Calculated properties

In experiments on unstrained In2O3 (Ia-3), the electronic permittivity is 3.95 and the refractive index is 1.958.
Q: What does PBEsol give for rhombohedral In$_2$O$_3$ (+1.5% shear deformation between [1$\bar{1}$00] and [0001]) (remark: doubtful)?
A: The mean electronic relative permittivity is 5.154 and the long-wavelength refractive index (mean over directions) is 2.270.

Experiment gives unstrained GaN (zinc blende, F-43m) an electronic permittivity of 5.35 (single crystal, 300 K) and a refractive index of 2.3 (infrared).
Q: What does PBEsol give for beta-GaN (lattice fixed to that of AlN)?
A: The mean electronic relative permittivity is 5.515, the long-wavelength refractive index (mean over directions) is 2.348 and the birefringence (extraordinary less ordinary index) is 0.000.